First-principles data

[r2SCAN+rVV10] (110) tetragonal GaSbO₄ surface [P4̄2₁m]: electron affinity at the semilocal level = 6.30 eV, IE (semilocal DFT) = 8.25 eV
[r2SCAN+rVV10] KHgSnNb3S6 [P63]: ΔH_f = -1.07 eV per atom
[HSE06 hybrid DFT] tetragonal Zn₂TiO₄: computed VBM–CBM gap = 4.16 eV [lab value: Zn2TiO4 (cubic inverse spinel, Fd-3m): optical gap 3.56 eV (direct Tauc plot, phase assigned within multiphase powder, diffuse reflectance Tauc plot)]
[HSE06 hybrid DFT] cubic Sc₆WN₈ [Fm3̄m]: computed VBM–CBM gap = 1.35 eV
[an optimally tuned hybrid with spin-orbit coupling] La3CuSnSe7 [P63]: computed VBM–CBM gap = 2.34 eV
[r2SCAN meta-GGA] tetragonal YFe₄Ge₂ [P4₂/mnm]: mean atomic volume = 15.2 A^3/atom
[r2SCAN meta-GGA] (415̄0) rhombohedral Mg₆Zn₇SnTe₇Se₇ surface [R3]: γ_surf = 0.37 J/m^2
[r2SCAN meta-GGA] InBrF2 [C2221]: mean atomic volume = 18.5 A^3/atom